Task: estimate the PBEsol result for the (110) surface of orthorhombic ClFOPb₂ [Cmme, No. 67] (film 8.0 angstroms in thickness).
Answer: VBM depth below vacuum 5.58 eV